{"compound": "reaction Al(dmap)(CH3)2* → Al(CH3)2* + dmap* on Al/Ni-terminated NiAl(110) precovered with 2.4 dmap per nm²", "system": "1.64 nm² cell, dmap: 1-dimethylamino-2-propoxide", "method": "optB88-vdW//rev-vdW-DF2", "remark": "the same calculation in rev-vdW-DF2 missed its lab check on clean surfaces' barriers; the layer has a lower arrangement that the search missed; the layer rearranges into a higher form than its reference, and a lower one may exist", "transition-state energy relative to the adsorbed reactant [eV]": 1.76, "transition-state energy referenced to the vapour-phase reactant [eV]": 1.01}
{"compound": "cubic GaAs", "system": "Fe interstitial (Fe_i), charge +1, spin 3/2, about C3v symmetry, nucleus: Fe with 4 Ga at 2.56 to 2.62 Å and 6 As at 2.78 to 2.89 Å, part of the defect and with the most spin", "method": "DD-PBE0 on HSE06 geometries", "remark": "transition-metal guests' couplings missed their lab check; the orbital term is left out, and may be large", "⁵⁷Fe Fermi contact coupling [MHz]": -13.7, "anisotropic ⁵⁷Fe hyperfine coupling constant b (A∥ = a + 2b) [MHz]": 2.67}